Simulation summary

Compound  Symmetry  System  Theory  Remark  Result
amorphous phase of In-Ga-Zn-O with 1:1:4 cation stoichiometry  -  O atom (neighbours Zn at 1.98 Å (which has 4 O), Zn at 2.00 Å (4 O), Zn at 2.01 Å (3 O), Zn at 2.09 Å (4 O); 2.47 Å from the defect) at an O vacancy (charge +1; the missing O was bonded to 3 Zn; nearest metals Zn at 1.9 Å, Zn at 1.9 Å, Zn at 2.5 Å, Zn at 3.0 Å and Zn at 3.0 Å)  DFT (r2SCAN)  not checked against measurements; a learned potential made the glass; it may ionize in a larger cell; this form is never the stable one in HSE06  ¹⁷O isotropic hyperfine coupling constant -78.0 MHz; oxygen-17 principal hyperfine parameter A of smallest magnitude -72.9 MHz; intermediate-magnitude principal value of the ¹⁷O hyperfine tensor -73.2 MHz; ¹⁷O HFC tensor principal value of greatest magnitude -87.8 MHz
the reaction Al(N(CH3)2)3* + TiCl4* → Al(N(CH3)2)3Cl* + TiCl3* on Al-terminated γ-TiAl(110)  -  -  r²SCAN+rVV10//rev-vdW-DF2  the same calculation in rev-vdW-DF2 missed its lab check; the slab's lower magnetic state isn't used  ETS − EIS, with the reactants adsorbed separately as the initial state 1.18 eV
amorphous Al2O3 with 7.2×10¹⁴ OH/cm²  -  reaction Si(nPr)Cl3 → Si(nPr)Cl2* + Cl* (Si(nPr)Cl3 = trichloro(propyl)silane), 1.11 nm² cell  HSE06-D3(BJ)//r²SCAN+rVV10  r2SCAN+rVV10 missed its lab check on barriers; includes a surface proton's move; one patch of a glass that a learned potential made; the slab has a lower form  activation energy Ea referenced to the adsorbed state 0.94 eV
monoclinic HfO2  P21/c  Ti on Hf's site, charge -2, spin 1, about C1 symmetry, nucleus: Ti with 7 O at 2.14 to 2.34 Å, part of the defect and with the most spin  PBEsol on HSE06 geometries  transition-metal guests' couplings missed their lab check; the orbital term is left out, and may be large  anisotropic HFCC b(⁴⁷Ti) in A∥ = A_iso + 2b -2.93 MHz
Si–Si oxidation reaction between the HO2⁻ anion and the Si(SiH3)3–SiH3 molecular cluster model of silicon in water  -  3 further explicit waters, etchant at 1 mol/L, multistep oxidation  B3LYP-D4/C-PCM  this method missed its lab check  ΔG(lower → upper point) at T = 25 °C using the barrier-determining pair from ωB97M-V 64.6 kJ/mol
amorphous Si3N4 with 4.3 NH2 and 4.3 NH per nm²  -  reaction C6H4N3* + H* → benzotriazole at a full inhibitor layer of benzotriazole (bound by benzotriazole + NH2* → C6H4N3* + NH3; 3.4 per nm²), 1.16 nm² cell  ωB97M-V//r²SCAN+rVV10  r2SCAN+rVV10 missed its lab check on layers' densities and losses; its edge-sharing tetrahedra may be unusually reactive; one patch of a glass that a learned potential made; the products lie above the transition state; the saddle may be that of another motion; the slab has a lower form  energy barrier 3.17 eV; max ΔE‡ from a minimum on the path 3.41 eV
clean Si(001)-2×1  -  reaction SiHCl(g) → SiHCl* (addition to dangling bonds; the Si atom bridges the two sites) at the two atoms of one dimer (bare Si and bare Si), 2.36 nm² cell  HSE06-D3(BJ)//r²SCAN+rVV10  not checked against measurements  energy of reaction, from isolated reactants to product -3.20 eV
gas-phase reaction Hf(N(CH3)2)3Cp + Si(NH2)4 → Hf(NHSi(NH2)3)(N(CH3)2)3 + CpH  -  second reactant: a molecular model of an amino group; surface modeled: silicon nitride  transition-state theory with Eckart tunneling on PBE0-D3(BJ)//ωB97X-D3(BJ)  not checked against measurements; another of the model's groups binds in the highest saddle, which may lie too low  common logarithm of the high-pressure limiting rate coefficient in cm³ molecule⁻¹ s⁻¹ at 100 °C -24.2; common logarithm of the high-pressure limiting rate coefficient in cm³ molecule⁻¹ s⁻¹ at 200 °C -22.7; common logarithm of the high-pressure limiting rate coefficient in cm³ molecule⁻¹ s⁻¹ at 300 °C -21.6; common logarithm of the high-pressure limiting rate coefficient in cm³ molecule⁻¹ s⁻¹ at 400 °C -20.8
free-standing (011) slab of polar orthorhombic (Pca21) Hf0.5Zr0.5O2 with 8 cation layers  -  polar axis c, Hf and Zr in alternate planes, with 1 × (NH2⁻ added on the positive face and H⁺ added on the negative face) per 37 Å² cell  r²SCAN+rVV10  not checked against measurements  effective coordination number in cation layer 7, counted from the positively polarized surface 6.8; effective coordination number in cation layer 8, counted from the positively polarized surface 5.3
hydrolysis of the Si–O bond in the SiO2 cluster model Si(OH)3-OSiH3 by H2O in aqueous solution  -  2 further explicit waters, in pure water, associative path  r²SCAN-D4/SMD//B3LYP-D4  this method missed its lab check  Gibbs free energy of the reactant complex relative to the separated reactants at 25 °C 5.5 kJ/mol; Gibbs free energy change at 25 °C from the separated reactants to transition state 1 (Si-O bond-forming step) 50.4 kJ/mol; Gibbs free energy of the intermediate (adduct) relative to the separated reactants at 25 °C 47.8 kJ/mol; Gibbs free energy of TS2 (Si–O bond cleavage with 3 H transfers) relative to the separated reactants at 25 °C 78.2 kJ/mol; product-complex free energy at 25 °C, referenced to the free reactants 22.4 kJ/mol
amorphous sp²-BN  -  one Kr atom, at one cell's bottleneck, in a ring of 8 B and 8 N atoms, centred 2.02 Å from the nearest atom of the undisturbed glass, closest contact Kr to B 2.48 Å  PBE0-D3(BJ) on r²SCAN+rVV10 geometries  not checked against measurements; the glass is a bond-switching model  permeation activation energy EP (maximum along the most favorable pathway through the glass, measured from the free gas) 2.62 eV; percolation barrier for diffusion through the glass, measured from the deepest site 2.31 eV
surface reaction CH3CH2CH2CH3_ads → CH3CH2CH2CH2_ads + H_ads on TiN(100), N/Ti termination  -  -  rev-vdW-DF2  -  transition-state C–H bond length for the bond being broken 1.65 Å; TS imaginary mode frequency with a frozen slab (absolute value) 759 cm^-1; net Bader charge on the adsorbate in the activated complex -0.15 e; zero-point vibrational energy correction to the forward reaction barrier -0.14 eV